[r2SCAN] Si substituting for Cu at the metastable form of the coincidence interface of Al-terminated θ-CuAl2(001) with Ta-terminated WC-type TaN(0001), solute coverage 1 atom per 1.08 nm², 3:15 coincidence cell, 15° rotation, TaN strained 0.1% and -3.7% (remark: not checked against measurements; an idealized interface, with no sites tried inside the TaN; the clean interface may be only metastable; the fracture surfaces are metastable; a lower, rearranged form isn't counted; the host has moments that may be an artifact; the conductor would break within itself first): free-surface segregation energy from a substitutional site in bulk CuAl₂ (negative if bound), solute on the CuAl₂ fracture surface = -1.02 eV